DFT results

r²SCAN gives magnesium difluoride (MgF2) in P4_2/mnm, no. 136 (rutile-type, [010] shear of (001) planes, otherwise stress-free) a volume change (at 1.4% shear strain) of 0.0 %, a volume change (at 3.5% shear strain) of 0.0 %, a volume change (at 7% shear strain) of 0.0 %, a volume change (at 10.5% shear strain) of 0.0 %, a volume change (at 14% shear strain) of -0.2 % and a volume change (at 17.5% shear strain) of -0.5 %.
r²SCAN predicts that lithium metatantalate (LiTaO3) in R3c, no. 161 (LiNbO3 structure, (0001) biaxial tension, equal in-plane strains, zero out-of-plane normal stress) (remark: the structure may change to another form before the highest stress; past the first instability in r2SCAN) has a volume change (at 12.8% biaxial strain) of 23.4 %, a volume change (at 13% biaxial strain) of 23.8 %, a volume change (at 13.2% biaxial strain) of 24.2 %, a volume change (at 13.5% biaxial strain) of 24.4 %, a volume change (at 13.8% biaxial strain) of 24.6 % and a volume change (at 14% biaxial strain) of 24.9 %.
r²SCAN predicts that aluminum monophosphide (AlP) in F-43m, no. 216 (under (111)[11-2] shear, all other stress components relaxed) has a volume change (at 42% shear strain) of -7.0 %, a volume change (at 45.5% shear strain) of -8.4 % and a volume change (at 49% shear strain) of -10.0 %.
r²SCAN predicts that ZrN in Fm-3m (in uniaxial strain normal to (100), lateral lattice held) (remark: past the first instability in r2SCAN) has a volume change (at 12% tensile strain) of 12.0 %, a volume change (at 15% tensile strain) of 15.0 % and a volume change (at 18% tensile strain) of 18.0 %.
r²SCAN gives boron monoarsenide (BAs) in F-43m, no. 216 (tensile axis ∥ [221], all other σij = 0) a volume change (at 1% tensile strain) of 0.8 %, a volume change (at 2.5% tensile strain) of 2.0 %, a volume change (at 5% tensile strain) of 4.0 %, a volume change (at 7.5% tensile strain) of 6.1 %, a volume change (at 10% tensile strain) of 8.1 % and a volume change (at 12.5% tensile strain) of 10.2 %.
r²SCAN predicts that elemental ruthenium (Ru) in Fm-3m, no. 225 (under (111)[-1-12] shear, all other stress components relaxed) (remark: past the first instability in r2SCAN) has a volume change (at 10.5% shear strain) of 0.5 %, a volume change (at 14% shear strain) of 1.0 %, a volume change (at 17.5% shear strain) of 1.5 %, a volume change (at 21% shear strain) of 2.2 %, a volume change (at 24.5% shear strain) of 3.0 % and a volume change (at 26.2% shear strain) of 3.5 %.
r²SCAN gives CoAl in Pm-3m (under a constant hydrostatic tension of 2 GPa, in tension along [111], other stresses relaxed, stress and strain counted from the hydrostatic state) (remark: run without spin, though a magnetic state lies lower at the highest stress) a volume change (at 15% tensile strain) of 9.1 %, a volume change (at 17.5% tensile strain) of 10.5 %, a volume change (at 20% tensile strain) of 11.9 %, a volume change (at 22.5% tensile strain) of 13.2 %, a volume change (at 25% tensile strain) of 14.5 % and a volume change (at 27.5% tensile strain) of 15.7 %.
r²SCAN gives ruthenium monosilicide (RuSi) in Pm-3m, no. 221 (under (110)[1-10] shear, all other stress components relaxed) (remark: past the first instability in r2SCAN) a volume change (at 14% shear strain) of 1.1 %, a volume change (at 15.9% shear strain) of 1.3 %, a volume change (at 17.5% shear strain) of 1.6 %, a volume change (at 19.2% shear strain) of 1.8 % and a volume change (at 21% shear strain) of 2.1 %.
r²SCAN predicts that trinickel silicide (Ni3Si) in Pm-3m, no. 221 (L12, pulled along [110], free to relax laterally and in shear) (remark: past the first instability in r2SCAN) has a volume change (at 12.5% tensile strain) of 3.6 %.
r²SCAN predicts that palladium monosilicide (PdSi) in Pnma, no. 62 (structure type MnP, b < a < c, shear plane (001), shear direction [010], all other σij = 0) (remark: the structure may change to another form before the highest stress; past the first instability in r2SCAN) has a volume change (at 17.5% shear strain) of 0.8 %, a volume change (at 21% shear strain) of 0.8 %, a volume change (at 24.5% shear strain) of 0.9 %, a volume change (at 26.6% shear strain) of 1.0 %, a volume change (at 28% shear strain) of 1.2 % and a volume change (at 29.8% shear strain) of 1.3 %.
r²SCAN predicts that tantalum trialuminide (TaAl3) in I4/mmm, no. 139 (D022 lattice held at a constant hydrostatic pressure of 8 GPa and strained in tension along [100], other stresses relaxed, stress and strain counted from the state at pressure) has a volume change (at 1% tensile strain) of 0.5 %, a volume change (at 2.5% tensile strain) of 1.3 %, a volume change (at 5% tensile strain) of 2.6 %, a volume change (at 7.5% tensile strain) of 4.0 %, a volume change (at 10% tensile strain) of 5.4 % and a volume change (at 12.5% tensile strain) of 6.6 %.
r²SCAN gives SiO2 in P41212 (α-cristobalite structure, in tension along [100], other stresses relaxed) a volume change (at 17.5% tensile strain) of 11.5 %, a volume change (at 20% tensile strain) of 11.8 %, a volume change (at 22.5% tensile strain) of 12.0 %, a volume change (at 25% tensile strain) of 12.1 %, a volume change (at 27.5% tensile strain) of 12.3 % and a volume change (at 30% tensile strain) of 12.4 %.